crystal  method  remark  energy of the quartet relative to the doublet [kJ/mol]
gaseous Rh(NH2)4F2  PW6B95-D3(BJ)//ωB97X-D3(BJ)  spin-contaminated  41.8